DFT results

| formula | symmetry | system | theory | energy of the cheapest swap of two unlike atoms [eV] |
|---|---|---|---|---|
| L12 Fe3Ga | - | elements: metals | DFT (r2SCAN) | 1.33 |
| GeMnV6 | Pmna | elements: metals | DFT (r2SCAN) | 0.02 |
| Ir8Mn | I4/mmm | - | DFT (r2SCAN) | -0.09 |
| La2ZnSb4 | P-4m2 | - | r²SCAN+rVV10 | 2.19 |
| CsSe2Th | P6_3/mmc | - | r²SCAN+rVV10 | 2.99 |
| Co5Fe3 | P4/mmm | elements: metals | DFT (r2SCAN) | 0.08 |
| Ge3RhSm2 | P6/mmm | elements: metals | DFT (r2SCAN) | 0.95 |
| AgInSSe | I2_12_12_1 | - | r²SCAN+rVV10 | 1.07 |